## 1T-niobium ditelluride (P-3m1), at 2 GPa
rVV10 results
electronic density of states near the Fermi level (within about 0.2 eV): 0.705 states/eV per atom
mean carrier speed at the Fermi energy: 4.210 10⁵ m/s

## orthorhombic Sn2CdPbSe4 (Pmmm), +1.12% shear strain between [100] and [010]
r2SCAN results
min. optical phonon freq. at Γ (imag. as negative): -50.31 1/cm

## NiCu2Al (P4/mmm)
EAM (force field) results
bulk elastic modulus: 76 GPa

## tetragonal Sn2CaSe3 (I4/mmm)
r2SCAN results
V/N: 27.1 Å3/atom